1. tetragonal calcium palladium silver antimonide (Ca2Pd3AgSb4) in P-4m2, no. 115, neutral calcium-on-palladium antisite (5-fold site), 30-atom host supercell, chemical potentials taken from the elemental phases: HSE06 (remark: doubtful: it includes the strain energy of another functional's geometry) energy of formation 1.5 eV
2. tetragonal barium lanthanum oxide (BaLaO) in P4/nmm, no. 129, neutral lanthanum-on-barium antisite, 24-atom host supercell, chemical potentials taken from the elemental phases: SevenNet-0 (machine-learned potential) energy of formation 0.6 eV
3. Cd5Se3Te2 in I-4m2, neutral Cd vacancy (site 2 of 3), 30-atom cell, from the pure elements: GGA-PBEsol energy of formation 3.2 eV
4. La2YFe9 in R-3m, neutral La vacancy, 36-atom cell, from the pure elements: SevenNet-l3i5 (machine-learned potential) energy of formation 1.2 eV
5. triclinic cadmium zinc telluride (Cd3Zn4Te7) in P1, no. 1, neutral tellurium vacancy (site 2 of 7), 42-atom host supercell, chemical potentials taken from the elemental phases: r²SCAN energy of formation 2.8 eV
6. tetragonal lanthanum gallium oxide (La3GaO) in P4/mmm, no. 123, neutral gallium vacancy, 25-atom host supercell, chemical potentials taken from the elemental phases: MACE-MPA-0 (machine-learned potential) (remark: doubtful: it relaxed to a cell whose proportions differ from the given one's by over 8%) energy of formation 1.4 eV
7. tetragonal Pd15AuIn4 intermetallic in P4/mmm, no. 123, neutral gold-on-indium antisite (site 2 of 2), 40-atom host supercell, chemical potentials taken from the elemental phases: GGA-PBEsol energy of formation 1.6 eV
8. Sr2PdAl in R3m, neutral Pd vacancy, 28-atom cell, from the pure elements: r²SCAN energy of formation 2.3 eV
9. cubic RuIr7 intermetallic in Fm-3m, no. 225, neutral ruthenium-on-iridium antisite (next to 12 Ir), iridium-rich, 32 atoms/cell: GGA-PBEsol energy of formation -0.1 eV
10. rhombohedral CsHSe in R3m, no. 160, neutral native hydrogen interstitial, 36-atom host supercell, chemical potentials taken from the elemental phases: SevenNet-0 (machine-learned potential) energy of formation 1.1 eV
11. L11 PdAg, neutral silver-on-palladium antisite, palladium-rich, 32 atoms/cell: r²SCAN energy of formation 0.2 eV
12. tetragonal InAl2NAs2 in I-4m2, no. 119, neutral arsenic vacancy, 30-atom host supercell, chemical potentials taken from the elemental phases: GGA-PBEsol energy of formation 1.1 eV
13. cubic scandium zinc oxide (Sc3ZnO) in Pm-3m, no. 221, neutral zinc vacancy, 40-atom host supercell, chemical potentials taken from the elemental phases: LDA energy of formation 3.8 eV
14. Ga6NP2As3 in C2, neutral As vacancy (site 3 of 3), 36-atom cell, from the pure elements: r²SCAN energy of formation 3.1 eV
15. tetragonal La2Pd3Ga4Sn intermetallic in P-4m2, no. 115, neutral lanthanum-on-gallium antisite (site 3 of 3), 30-atom host supercell, chemical potentials taken from the elemental phases: r²SCAN energy of formation 1.5 eV
16. tetragonal lutetium phosphate (LuPO4) in I41/a, no. 88, neutral interstitial lithium atom, 24-atom host supercell, chemical potentials taken from the elemental phases: r2SCAN+D3(BJ) (remark: doubtful: it includes the strain energy of another functional's geometry) energy of formation 3.0 eV
17. triclinic Ti13Co2 intermetallic in P-1, no. 2, neutral titanium vacancy (site 2 of 7), titanium-rich, 30 atoms/cell: PET-MAD-S 1.6 (machine-learned potential) energy of formation 1.3 eV
18. triclinic Ag9BS6 in P1, no. 1, neutral sulfur vacancy (site 6 of 6), 32-atom host supercell, chemical potentials taken from the elemental phases: LDA (remark: doubtful: it includes the strain energy of another functional's geometry) energy of formation 1.5 eV
19. tetragonal zirconium tantalum vanadium germanide (ZrTaV2Ge2) in P4mm, no. 99, neutral native zirconium interstitial, 24-atom host supercell, chemical potentials taken from the elemental phases: mBEEF (remark: doubtful: it includes the strain energy of another functional's geometry) energy of formation 7.3 eV
20. Al4NAs3 in C2, neutral H interstitial, 48-atom cell, from the pure elements: PET-OMAD-S (machine-learned potential) energy of formation -0.4 eV
21. PdNb2S6 in C2/m, neutral H interstitial, 27-atom cell, from the pure elements: LDA (remark: doubtful: it includes the strain energy of another functional's geometry) energy of formation -0.3 eV
22. monoclinic ordered PbS0.2Te0.8 in C2/m, no. 12, neutral lead vacancy (site 2 of 3), 30-atom host supercell, chemical potentials taken from the elemental phases: MACE-MPA-0 (machine-learned potential) energy of formation 1.4 eV
23. Nb2Co2GaBi in I-42d, neutral Co vacancy, 24-atom cell, from the pure elements: GGA-PBEsol energy of formation 2.6 eV
24. orthorhombic TaTi3Si2Ge2 in Pmm2, no. 25, neutral tantalum-on-germanium antisite (site 1 of 2), 32-atom host supercell, chemical potentials taken from the elemental phases: vdW-DF-cx (remark: doubtful: it includes the strain energy of another functional's geometry) energy of formation 1.1 eV
25. Ta2W3S5Se5 in Cm, neutral S-on-Se antisite (site 1 of 5), 30-atom cell, from the pure elements: rVV10 energy of formation -0.6 eV
26. Sc6As5Te in C2/m, neutral Te-on-As antisite (site 1 of 3), 36-atom cell, from the pure elements: PET-OMat-S (machine-learned potential) energy of formation 0.5 eV
27. GeSH2 in Cm, neutral H vacancy (site 1 of 2), 36-atom cell, from the pure elements: HSE06 (remark: doubtful: it includes the strain energy of another functional's geometry) energy of formation 1.1 eV
28. HfTi2SiO8 in Imm2, neutral Ti vacancy (site 2 of 2), 48-atom cell, from the pure elements: SCAN+rVV10 (remark: doubtful: it includes the strain energy of another functional's geometry) energy of formation 15.0 eV
29. orthorhombic Ta3Mo intermetallic in Pmma, no. 51, neutral tantalum vacancy (site 2 of 3), molybdenum-rich, 32 atoms/cell: GGA-PBEsol energy of formation 3.4 eV
30. hexagonal zirconium niobium tungsten nitride (ZrNbW2N4) in P-6m2, no. 187, neutral tungsten-on-niobium antisite, 32-atom host supercell, chemical potentials taken from the elemental phases: SevenNet-0 (machine-learned potential) energy of formation 1.9 eV
31. Y2PtCu4Ga3 in P-4m2, neutral Ga-on-Y antisite, 30-atom cell, from the pure elements: r²SCAN energy of formation 3.1 eV
32. tetragonal TiPd6In intermetallic in P4/mmm, no. 123, neutral palladium vacancy (next to 2 In, 8 Pd and 2 Ti), 32-atom host supercell, chemical potentials taken from the elemental phases: HSE06 (remark: doubtful: it includes the strain energy of another functional's geometry) energy of formation 1.9 eV